Formula & Case & Theory & Remark & Overall mean magnitude of the ¹¹⁵In NMR quadrupolar coupling C_Q [MHz] & Mean abs(C_Q) of ¹¹⁵In (7 sites, In–O CN = 5) [MHz] & Mean abs(C_Q) of ¹¹⁵In (16 sites, In–O CN = 6) [MHz] \\
\hline
amorphous InGaZnO4 & 24 In atoms, defect-free, quenched sample 6 & LAK on r2SCAN geometries & such values missed their lab check, which had only other elements; a learned potential made the glass & 189 & 210 & 174 \\